[ωB97M-V//ωB97X-D3(BJ)] the gas-phase dissociative electron attachment e⁻ + Cu(OtBu) → Cu + OtBu⁻ (remark: not checked against measurements): thermodynamic threshold energy at 0 K = 0.87 eV